First-principles data

According to DFT-r2SCAN, an O atom (bonded to 1 In and 2 Ga; to 3 Ga without the defect; 3.76 Å from the defect) at interstitial H (charge -1; as a hydroxyl; nearest metals Ga at 2.1 Å, Ga at 2.3 Å, In at 2.4 Å, Zn at 2.7 Å and Zn at 3.2 Å) in amorphous In-Ga-Zn oxide (In:Ga:Zn = 2:3:1) (remark: such values missed their lab check; a learned potential made the glass; the structure isn't a minimum in HSE06; metals trap two of the electrons, and in HSE06 such forms are almost never as stable as charge +1) has a quadrupole coupling C_Q of ¹⁷O of 4.69 MHz and a field-gradient asymmetry η of 0.63.
According to LAK on r2SCAN geometries, an O atom (bonded to 3 In; 3.11 Å from the defect) at an O vacancy holding one H (charge -1; as H on metal; the missing O was bonded to 1 In and 2 Ga; nearest metals Ga at 1.8 Å, In at 2.1 Å, Ga at 2.4 Å, In at 3.0 Å and Ga at 3.6 Å) in a-InGaO (In:Ga = 1:2) (remark: such values missed their lab check; a learned potential made the glass; it may ionize in a larger cell; metals trap two of the electrons, and in HSE06 such forms are almost never as stable as charge +1) has a quadrupole coupling C_Q of ¹⁷O of 3.30 MHz.
According to HSE06 on r2SCAN geometries, an O atom (bonded to 2 In and 2 Ga; 2.72 Å from the defect) at interstitial H (charge -1; as a hydroxyl; nearest metals Ga at 2.3 Å, Ga at 2.6 Å, In at 2.6 Å, Ga at 2.7 Å and In at 2.7 Å) in a-InGaO (In:Ga = 1:1) (remark: such values missed their lab check; a learned potential made the glass; metals trap two of the electrons, and in HSE06 such forms are almost never as stable as charge +1; includes a lasting rearrangement of the glass) has a quadrupole coupling C_Q of ¹⁷O of 3.23 MHz.
At the HSE06 on r2SCAN geometries level, an O atom (bonded to 1 In, 1 Ga and 2 Zn at 1.90 to 2.24 Å) in a-InGaZnO (In:Ga:Zn = 3:2:1) (defect-free, melt-quenched sample 4) (remark: such values missed their lab check; a learned potential made the glass) shows a quadrupole coupling C_Q of ¹⁷O of 2.52 MHz.